Nb1 Pt1 Zn1 in P-6m2, No. 187 by PBEsol => resistivity times mean free path, ρλ (mean over directions) 11.40 10⁻¹⁶ Ω m², resistivity times mean free path, ρλ (in the basal plane) 17.61 10⁻¹⁶ Ω m², resistivity times mean free path, ρλ (along c) 6.688 10⁻¹⁶ Ω m², Poisson's ratio (Hill average) 0.301, longitudinal speed of sound in a polycrystal 5.160 km/s, transverse speed of sound in a polycrystal 2.753 km/s
Li1 Mg1 Na1 S2 in I-4m2, No. 119 by PBEsol => computed band gap 2.4 eV
ZnAlSbTe in R3m, +1% uniaxial strain along [1-100] by r²SCAN (remark: without LO-TO splitting) => top optical phonon 318 cm-1
lithium iodide (LiI) in P-3m1, No. 164, uniaxial strain ∥ [1-100]: +0.5% by r²SCAN+D3(BJ) => energy relative to the unstrained cell 0.029 meV/atom, uniaxial stress, positive in tension 0.060 GPa
B1 Bi1 S4 Sr1 in C2/m, No. 12, +2.4% biaxial (100) strain at constant perpendicular cell length by HSE06 => computed band gap 2.7 eV
Sc2TiZn in P4/mmm by r²SCAN => energy of formation -0.1 eV/atom
AgTl2AlF6 in Fm-3m by HSE06 => computed band gap 5.0 eV
S3 Se1 V1 W1 in P3m1, No. 156, +1.5% isotropic strain within the (0001) plane by HSE06+D3(BJ) => net moment 0.2 μB/atom